Calculated properties

crystal  symmetry  case  theory  remark  result
CrTaF6  Fm-3m  -  GGA-PBEsol  -  average volume per atom 17.4 A^3/atom
Ti2Ta  Cmcm  -  MACE-MPA-0 (machine-learned potential)  -  formation energy from the elements 0.07 eV/atom
HfAuAl  P63/mmc  -  PET-MAD-S 1.6 (machine-learned potential)  without LO-TO splitting  highest optical phonon frequency at Γ 333 cm^-1
CsRb2NbSe3Te  Cm  -  GGA-PBEsol  doubtful  reciprocal of the direction-averaged inverse hole effective mass 1.613 m_e
In2SnSe5  P1  -  HSE06 hybrid DFT  -  frequency of the lowest Γ-point optical mode (negative values denote imaginary frequencies) 31.50 cm^-1
InAlPSb  Pmc21  -  GGA-PBEsol  -  B0 60 GPa
Cd2Mg2HgZnS6  Cm  -  SevenNet-0 (machine-learned potential)  -  Voigt–Reuss–Hill shear modulus 18.39 GPa; E_Hill 49.50 GPa; maximum zone-centre vibrational frequency of the computational cell 331.0 cm^-1; excess enthalpy over a mechanical mixture of Cm Cd2Hg3ZnS6 and Cm Cd2Mg3ZnS6 1.079 meV atom⁻¹; Poisson's ratio (Hill) 0.346; speed of sound (longitudinal, polycrystalline) 4.322 km/s
Ba2ZnF6  P-3m1  under uniaxial strain of +0.75% in the [0001] direction  r2SCAN meta-GGA  without LO-TO splitting  highest optical phonon frequency at Γ 451 cm^-1